Calculations on the reaction [C4H9S]* + CoCp(CO)2 → C5H5* + [C4H9S]Co(CO)2 (CoCp(CO)2 = dicarbonyl(cyclopentadienyl)cobalt) at a full inhibitor layer of butanethiol (bound by BuSH → C4H9S* + ½ H2; 6.1 per nm²) on bare (111) face of copper (A = 1.48 nm², P = 10 Pa) with transition-state theory on r2SCAN+rVV10 (remark: not checked against measurements; an inhibitor lifts off the surface, over an unknown barrier; from a constrained structure, not a true saddle; its electronic state is in doubt; with estimated vibrations) yield an Ea(from adsorbed state, 250 °C) in the Arrhenius rate law of 3.57 eV, a log10(A / s⁻¹) for the reaction from the adsorbed state at 250 °C of 12.6, a log10(k/s⁻¹) from the adsorbed state at 250 °C of -21.8 and a log10 of the fraction of impinging molecules that react at 250 °C of -36.5. Calculations on the reaction [C5H14NSi]* + Cu(hfac)2 → hfac* + [C5H14NSi]Cu(hfac)* (Cu(hfac)2 = bis(hexafluoroacetylacetonato)copper) at a full inhibitor layer of (dimethylamino)trimethylsilane (bound by SiMe3(NMe2) → SiC5H14N* + ½ H2; 1.9 per nm²) on bare (0001) face of ruthenium (1.57 nm² supercell) with optB88-vdW//r2SCAN+rVV10 (remark: not checked against measurements; from a constrained structure, not a true saddle; the adsorbed precursor is ionized, so this holds only at about one per cell) yield a transition-state energy relative to the adsorbed state of 0.92 eV. With r2SCAN+rVV10, we obtain for the reaction C4H11O3Si* + H2 → Si(nBu)(OH)3 + H* at a full inhibitor layer of butyltrihydroxysilane (bound by Si(nBu)(OH)3 → SiC4H11O3* + H*; 2.8 per nm²) on methylated a-SiO2 representing SiOCH, with surface densities of 2.8 nm⁻² for Si-CH3 and 1.4 nm⁻² for OH (1.45 nm² supercell) (remark: one patch of a glass that a learned potential made; the slab may have a lower form) a dTS(H–O) of the bond formed in the reaction of 1.10 Å, a dTS(H–Si) of the bond formed in the reaction of 1.82 Å, a H-H separation in the transition state, bond broken in the reaction of 1.19 Å, a dTS(O–Si) of the bond cleaved in the reaction of 1.78 Å, a lower bound on the imaginary frequency of the transition state of 1031 cm⁻¹ and a ZPE correction to the transition-state energy, relative to the separated reactants of 0.10 eV. With r2SCAN+rVV10, we obtain for the reaction MoCl5 → MoCl4* + Cl* at a full inhibitor layer of (dimethylamino)trimethylsilane (bound by SiMe3(NMe2) + H* → SiC3H9* + C2H7N; 2.8 per nm²) on hydroxylated wurtzite ZnO(0001), with 5.6 bridging OH per nm² (1.44 nm² cell) (remark: not checked against measurements; the polar slab has an unscreened field; the top may be a constrained point on the way into the layer) a TS energy relative to separated reactants of 0.04 eV and a ΔE‡ shift of the TS level by the inhibitor (inhibited − uninhibited, best site on each) of 4.32 eV. Calculations on the reaction MoCl5 → MoCl4* + Cl* at a full inhibitor layer of butanethiol (bound by BuSH → C4H9S* + ½ H2; 7.0 per nm²), less one molecule per cell, on bare (111) face of rhodium (A = 0.99 nm², P = 10 Pa) with transition-state theory on rev-vdW-DF2//r2SCAN+rVV10 (remark: not checked against measurements; an inhibitor lifts off the surface, over an unknown barrier; each molecule is taken to wait as the bound ion; from a constrained structure, not a true saddle; includes a rearrangement of the surface; its electronic state is in doubt; r2SCAN+rVV10's magnetism here may be an artefact; the inhibitors move aside, over an unknown barrier; the reference layer relaxed to a lower form; the top may be a constrained point on the way into the layer; with estimated vibrations) yield a log10 kr (reverse reaction, kr in s⁻¹) at 400 °C of -13.5 and a log10 of the fraction of impinging molecules that react at 400 °C of -24.7. With transition-state theory on r2SCAN+rVV10, we obtain for the reaction O-H* + Si3H8 → O-SiH2(SiH3)* + SiH4 on amorphous Al2O3 with 7.2 OH per nm² (1.11 nm² cell, gas at 10 Pa) (remark: this method missed its lab check on sticking probabilities; includes a surface proton's move; one patch of a glass that a learned potential made; other bonds change too; the slab has a lower form; with estimated vibrations) an Ea(from adsorbed state, 250 °C) in the Arrhenius rate law of 1.01 eV. With transition-state theory on HSE06-D3(BJ)//r2SCAN+rVV10, we obtain for the reaction Ru(dmbd)(CO)2* + H2 → Ru(dmbd)(CO)(H2)* + CO on Si(100)-(2×1), with one H on each dimer atom, carrying the product of Ru(dmbd)(CO)3 → Ru(dmbd)(CO)2* + CO (A = 1.18 nm², P = 10 Pa) (remark: not checked against measurements; other bonds change too) a log10(k/s⁻¹) from the adsorbed state at 250 °C of -6.3. With transition-state theory on optB88-vdW//r2SCAN+rVV10, we obtain for the reaction HfCp(NMe2)3 → C11H22HfN3* + H* (by C-H scission, on the surface's metal atoms; HfCp(NMe2)3 = (cyclopentadienyl)tris(dimethylamido)hafnium) on W(110), with half a layer of O in threefold hollows (2×1) (1.13 nm² cell, gas at 10 Pa) (remark: r2SCAN+rVV10 missed its lab check on sticking probabilities; assumes that the H is carried off; crowded by its periodic images) a log10 of the site-normalized net reaction rate in s⁻¹ at 150 °C, with competing channels neglected of -0.4 and a log10 of the site-normalized net reaction rate in s⁻¹ at 250 °C, with competing channels neglected of -1.9. Calculations on the reaction MoO2Cl2 → MoO2Cl* + Cl* at a full inhibitor layer of hexafluoroacetylacetone (enol) (bound by Hhfac → C5HO2F6* + ½ H2; 2.8 per nm²), less one molecule per cell, on bare TiN(100) (1.78 nm² cell, gas at 10 Pa) with transition-state theory on r2SCAN+rVV10 (remark: not checked against measurements; its electronic state is in doubt; with estimated vibrations) yield a log10(A / s⁻¹) for the reaction from the adsorbed state at 400 °C of 13.2 and a log10(k/s⁻¹) from the adsorbed state at 400 °C of 8.1. With optB88-vdW//r2SCAN+rVV10, we obtain for the reaction C11H19O2* + H2O → Hthd + OH* at a full inhibitor layer of 2,2,6,6-tetramethyl-3,5-heptanedione (enol) (bound by Hthd + OH* → C11H19O2* + H2O; 1.7 per nm²) on a-HfO2 slab with 6.7 surface OH per nm² (1.19 nm² supercell) (remark: r2SCAN+rVV10 missed its lab check on layers' densities and losses; crowded by its periodic images; one patch of a glass that a learned potential made) a transition-state energy relative to the adsorbed state of 1.86 eV and a TS energy relative to separated reactants of 0.75 eV. With HSE06-D3(BJ)//r2SCAN+rVV10, we obtain for methoxo(methyl)bis(methylcyclopentadienyl)hafnium adsorbed on amorphous Si2N2O with 1.7 NH2, 3.4 OH and 3.4 NH per nm² (1.18 nm² cell) (remark: not checked against measurements; one patch of a glass that a learned potential made; the slab has a lower form) a molecular adsorption energy (negative if bound) of -1.29 eV. Calculations on the reaction C6H11* + H2O → C6H12O + H* at a full inhibitor layer of 3-hexyne (bound by hexyne + H* → C6H11*; 2.8 per nm²) on native oxide of Co metal (wurtzite CoO(0001) model, 5.7 bridging OH groups per nm²) (1.40 nm² supercell) with r2SCAN+rVV10 (remark: this method missed its lab check on layers' densities and losses; a higher saddle may lie on the way; a lower path may exist) yield a TS energy relative to separated reactants of 1.23 eV. Calculations on the reaction O-H* + Hf(NEtMe)4 → O-Hf(NEtMe)3* + HNEtMe (Hf(NEtMe)4 = tetrakis(ethylmethylamido)hafnium) on (0001) face of 4H-SiC with a single OH on every outermost silicon (1.80 nm² supercell) with r2SCAN+rVV10 (remark: on the hexagonally stacked one of this polytype's two terraces) yield a net Bader charge of the reacting H atom at the TS of 0.59 e, a net Bader charge of the reacting Hf atom at the TS of 2.39 e and a net Bader charge of the reacting N atom at the TS of -1.24 e. With transition-state theory on optB88-vdW//r2SCAN+rVV10, we obtain for the reaction Ru(cymene)(chd·H)* + H2 → RuH(cymene)* + chd·H2 on a-TiO2 (4.1 OH nm⁻²) bearing O-Ru(cymene)(chd·H)* from O-H* + Ru(cymene)(chd) → O-Ru(cymene)(chd·H)* (A = 1.46 nm², P = 10 Pa) (remark: not checked against measurements; a lower path may exist; an approximate top, which may be no true saddle; one patch of a glass that a learned potential made) a log10 of the site-normalized net reaction rate in s⁻¹ at 150 °C, with competing channels neglected of -10.4, a log10 of the site-normalized net reaction rate in s⁻¹ at 250 °C, with competing channels neglected of -7.9, a log10 of the site-normalized net reaction rate in s⁻¹ at 350 °C, with competing channels neglected of -6.2 and a log10 of the site-normalized net reaction rate in s⁻¹ at 450 °C, with competing channels neglected of -5.0. With transition-state theory on r2SCAN+rVV10, we obtain for the reaction N-H* + Ir(MeCp)(chd) → N-Ir(MeCp)(chd·H)* (Ir(MeCp)(chd) = (1,3-cyclohexadiene)(methylcyclopentadienyl)iridium) on a-Si3N4 with an areal density of 4.3 per nm² for NH2 and 4.3 per nm² for NH (A = 1.16 nm², P = 10 Pa) (remark: this method missed its lab check on sticking probabilities; its edge-sharing tetrahedra may be unusually reactive; one patch of a glass that a learned potential made; the product can fall back, so it assumes a further step that takes 1 s; the saddle may be that of another motion; the slab has a lower form; with estimated vibrations) a log10 of the site-normalized net reaction rate in s⁻¹ at 150 °C, with competing channels neglected of -16.7, a log10 of the site-normalized net reaction rate in s⁻¹ at 250 °C, with competing channels neglected of -15.9, a log10 of the site-normalized net reaction rate in s⁻¹ at 350 °C, with competing channels neglected of -15.8 and a log10 of the site-normalized net reaction rate in s⁻¹ at 450 °C, with competing channels neglected of -15.7. With transition-state theory on r2SCAN+rVV10, we obtain for H2 adsorbed on a full inhibitor layer of N,N-dimethylaniline (bound by PhNMe2 → C8H10N* + ½ H2; 2.0 per nm²) on bare Mo(110) (1.54 nm² cell) (remark: this method missed its lab check on layers' densities and losses) a log10 of the pre-exponential factor for molecular desorption in s⁻¹ at 250 °C of 12.2, a log10 of the rate constant for non-dissociative desorption in s⁻¹ at 150 °C of 12.5, a log10 of the rate constant for non-dissociative desorption in s⁻¹ at 250 °C of 12.5, a log10 of the rate constant for non-dissociative desorption in s⁻¹ at 350 °C of 12.4 and a log10 of the rate constant for non-dissociative desorption in s⁻¹ at 450 °C of 12.4. Calculations on H2 adsorbed on AlN(0001), with NH2 on three in four of the top Al atoms and NH3 on the rest, carrying the product of N-H* + RuCp2 → N-Ru(C5H5)* + CpH (1.00 nm² supercell) with transition-state theory on HSE06-D3(BJ)//r2SCAN+rVV10 (remark: not checked against measurements; the polar slab has an unscreened field; the reference surface relaxed to a lower form) yield a log10 of the rate constant for non-dissociative desorption in s⁻¹ at 150 °C of 12.6, a log10 of the rate constant for non-dissociative desorption in s⁻¹ at 250 °C of 12.6, a log10 of the rate constant for non-dissociative desorption in s⁻¹ at 350 °C of 12.6 and a log10 of the rate constant for non-dissociative desorption in s⁻¹ at 450 °C of 12.5. Calculations on MoCl5 adsorbed on a full inhibitor layer of aniline (bound by aniline + OH* → C6H6N* + H2O; 3.8 per nm²), less one molecule per cell, on disordered RuO2 adlayer on Ru(0001) with surface OH coverage of 3.8 per nm² (model of native RuOx on Ru) (A = 1.57 nm², P = 10 Pa) with transition-state theory on optB88-vdW//r2SCAN+rVV10 (remark: not checked against measurements; its electronic state is in doubt; one patch of a glass that a learned potential made; with estimated vibrations) yield a log10 θ_mol,eq (fractional, non-reactive) at 400 °C of -4.1.